| Compound | Space group | System | Theory | Result |
|---|---|---|---|---|
| S1 V1 | Cmcm | - | r2SCAN meta-GGA | ∂P_a/∂T at constant strain at room temperature 2.7 MPa/K; temperature derivative of thermal pressure in the b direction at room temperature 2.7 MPa/K; ∂P_c/∂T at constant strain at room temperature 3.3 MPa/K |
| Ag3 Ga3 Se8 Si1 | P4̄ | holes | r²SCAN + spin-orbit coupling | thermopower at 900 K for a doping level of 1e+18 cm⁻³ 739 μV K⁻¹; thermopower at 900 K for a doping level of 1e+19 cm⁻³ 541 μV K⁻¹; thermopower at 900 K for a doping level of 1e+20 cm⁻³ 343 μV K⁻¹; thermopower at 900 K for a doping level of 1e+21 cm⁻³ 145 μV K⁻¹ |